The reaction BCl3(g) → BCl2* + Cl* (dissociative adsorption) at two bonded surface atoms (bare Ge and bare Ge) on otherwise H-covered Ge(110) (1.36 nm² cell) was studied in HSE06-D3(BJ)//r2SCAN+rVV10 (remark: not checked against measurements), where its adsorption energy before reaction (negative if bound) equals -0.47 eV and its reaction energy ΔE, separated reactants → product equals -1.62 eV.